Computed values

DFT-PBEsol run on monoclinic HgIn₂PbBr₄ in No. 12 finished: shear modulus (VRH average) = 8.24 GPa, E_VRH = 21.89 GPa, ν (Hill average) = 0.328, polycrystalline P-wave velocity = 2.243 km s⁻¹, transverse sound velocity v_t of the polycrystalline aggregate = 1.135 km s⁻¹, θ_D^el = 120.5 K
DFT (LDA) run on tetragonal MnCo₄Ga₅ in No. 123, (110) slab, film thickness 4.0 Å finished: magnetic moment per atom = 0.65 Bohr magnetons per atom
DFT-HSE06 run on GdRu4Sn6 in I-42m, (100) surface, 10.2 Å film finished: magnetic moment per atom = 0.84 Bohr magnetons per atom
r2SCAN+rVV10 run on double perovskite Sr₂CoNbO₆ in No. 225, S_O, 1-in-24 replacement (remark: doubtful: it includes the strain energy of another functional's geometry) finished: substitution energy E_sub = 4.43 eV
TM run on monoclinic TiMn₂S₆ in No. 12, 2D sheet, 1 monolayer finished: maximum site-projected spin moment = 2.870 μ_B
r2SCAN+rVV10 run on triclinic WSnTe₄ in No. 1 finished: density of states within about 0.4 eV of the Fermi energy = 0.506 states/eV per atom, shear modulus (VRH average) = 14.13 GPa, E_VRH = 37.30 GPa, ν (Hill average) = 0.320
DFT-r2SCAN run on monoclinic Sr₂N₂F in No. 15, (010) slab, film thickness 6.3 Å finished: average nearest-neighbor distance = 1.997 Å, film thickness t from the outermost nuclear positions = 4.790 Å, minimum interatomic distance = 1.256 Å
DFT-PBEsol run on trigonal K₃TiTa₂O₉ in No. 164, neutral Ti_Ta, 30-atom supercell, referenced to the pure elements finished: E_form = 2.15 eV
PET-OMAD-S (machine-learned potential) run on orthorhombic Hf₃Ti₉Ga₄N₂ in No. 69 finished: compression modulus = 127 GPa
r2SCAN+rVV10 run on cubic Cs₃SO₄F in No. 215 finished: calculated widest gap in the density of states around E_F = 5.052 eV, calculated energy gap between occupied and unoccupied states = 5.052 eV
DFT-PBEsol run on tetragonal CaMg₂Y₃ in No. 123, (110) slab, film thickness 10.6 Å finished: work function Φ = 3.27 eV
DFT-PBEsol run on monoclinic TaW₃Mo₃N₇ in No. 8, neutral V_W (site 2 of 3), 42 atoms per supercell finished: density of states within about 0.4 eV of the Fermi energy = 0.418 states/eV per atom